Computed values

Q: What does r²SCAN+D3(BJ) give for a free-standing 2D crystal of Sr₂ZnO₂I₂ (space group #139) (thickness of 2 layers)?
A: The electron affinity is 3.32 eV.

Q: What does hybrid DFT (HSE06) give for the (001) surface of Sr2Ag (space group C2/m) (22.5 Å film)?
A: The computed band gap is 0.00 eV.

Q: What does r²SCAN+SOC give for a (110)-oriented Nb₅Te₄ surface (space group #87) (thickness t = 14.5 Å)?
A: The workfunction is 3.84 eV.

Q: What does DFT (PBEsol) give for the (100) surface of ZrPS (space group P4/nmm) (5.3 Å film)?
A: The surface energy is 1.29 J/m².

Q: What does DFT (r2SCAN) give for a (112̄0)-oriented In₃Al₂N₄As surface (space group #160) (thickness t = 5.3 Å)?
A: The mean distance to the closest neighbouring atom is 1.991 Å, the height difference between the highest and lowest nuclei in the film is 4.691 Å and the shortest interatomic distance d_min is 1.787 Å.

Q: What does DFT (PBEsol) give for MgLa₂FeS₆ (space group #148)?
A: The atomic volume is 19.6 Å3/atom.

Q: What does hybrid DFT (HSE06) give for P substituting for Te (next to 1 Al) in LaAlTe2 (space group Pm) (1 in 12)?
A: The computed largest spacing between adjacent energy levels near the Fermi level is 0.413 eV and the computed occupied-unoccupied gap is 0.000 eV.

Q: What does EV93 give for Ga substituting for Sn (next to 4 S and 2 Te) in Sn3PtS6Te2 (space group Cm) (1 in 12)?
A: The computed largest spacing between adjacent energy levels near the Fermi level is 0.245 eV and the computed occupied-unoccupied gap is 0.000 eV.